DFT results

Formula  System  Method  Remark  TS energy vs. gas-phase reactant [eV]
splitting of adsorbed O2 into 2 adsorbed oxygen atoms on the ruthenium (0001) surface carrying 1.9 cyclopentadienyl groups per square nanometer  1.59 nm² of surface per periodic cell  r2SCAN+rVV10//rev-vdW-DF2  the same calculation in rev-vdW-DF2 missed its lab check on clean surfaces' barriers; any barrier to entering the layer is left out; the saddle is mainly another motion than the bond's breaking  -2.16
dissociation of adsorbed SiHCl3 into adsorbed SiCl3 and H on Mo(111)  -  RPBE//rev-vdW-DF2  it probably has a faster way to split; the saddle is mainly another motion than the bond's breaking; further bonds break past the saddle  0.23
reaction RhCp(CO)2* → Rh(CO)2* + (Cp)* on Rh(111) precovered with 1.3 (Cp) per nm²  1.57 nm² of surface per periodic cell  optB88-vdW//rev-vdW-DF2  the same calculation in rev-vdW-DF2 missed its lab check on clean surfaces' barriers; DFT didn't follow the whole path  -2.76
the reaction CH3OH* → CH3* + OH* on Ir(111) precovered with 13.6 F per nm²  1.03 nm² cell  RPBE//rev-vdW-DF2  any barrier to entering the layer is left out; only an estimate, as no saddle converged  0.74